{"compound": "MoTe2O7 (001) surface", "space_group": "P21/c", "system": "terminated by O over MoO2", "method": "r2SCAN", "calculated surface gap [eV]": 2.79}
{"compound": "black dioptase (CuSiO3)", "space_group": "R-3", "system": "(11-20) surface, ending in 2 O over Si", "method": "r2SCAN", "calculated surface gap [eV]": 0.56}
{"compound": "Ba3Bi2TeO9 (10-10) surface", "space_group": "P-3c1", "system": "terminated by O over BaBi", "method": "r2SCAN", "calculated surface gap [eV]": 2.61}
{"compound": "Ba3AgBiO6 (01-12) surface", "space_group": "R-3c", "system": "terminated by a half-occupied layer of Bi over O", "method": "r2SCAN", "calculated surface gap [eV]": 0.33}
{"compound": "CaGa2As2 (10-14) surface", "space_group": "R-3m", "system": "terminated by Ga over CaAs2", "method": "r2SCAN", "calculated surface gap [eV]": 0.18}
{"compound": "ordered Mg0.2Hg0.4Cd0.4Te (1110) surface", "space_group": "I-4m2", "system": "terminated by MgHg2Cd2Te5 over MgHg2Cd2Te5", "method": "r2SCAN+rVV10", "calculated surface gap [eV]": 0.66}
{"compound": "TlBiTe2 (thallium bismuth telluride)", "space_group": "R-3m", "system": "(10-11)-oriented surface, terminated by a half-occupied layer of Tl over Te", "method": "r2SCAN+rVV10", "calculated surface gap [eV]": 0.55}
{"compound": "Y2Bi2O7 (101) surface", "space_group": "P21", "system": "terminated by 3 O over Bi, BiO2, BiO, YO2, BiO, Y, YO2 and YO3", "method": "r2SCAN", "calculated surface gap [eV]": 0.86}
{"compound": "InSbS (40-1) surface", "space_group": "C2/m", "system": "terminated by Sb over In", "method": "r2SCAN+rVV10", "calculated surface gap [eV]": 1.13}
{"compound": "Ho3GaO6 (010) surface", "space_group": "Cmc21", "system": "terminated by 2 O over O", "method": "r2SCAN", "remark": "4f levels left out", "calculated surface gap [eV]": 3.01}
{"compound": "Pd(SO4)2", "space_group": "C2/m", "system": "(100) surface, ending in O over S, O and 2 O", "method": "r2SCAN+rVV10", "calculated surface gap [eV]": 1.58}
{"compound": "SnS", "space_group": "Cmc21", "system": "(010) surface, ending in Sn over S", "method": "r2SCAN+rVV10", "calculated surface gap [eV]": 1.09}